Computed values

When CrNb8 (#139) is calculated with DFT (PBEsol), the density is 8.738 g/cm³, the mean distance to the nearest neighbour is 2.746 Å, the lattice constant a is 9.683 Å, the lattice constant c is 3.224 Å and the mean distance from the Nb site to its 8 nearest neighbours is 2.805 Å.